Task: estimate the r²SCAN result for VFe$_{3}$ (P4/mmm, No. 123).
Answer: E$_{f}$ -0.10 eV per atom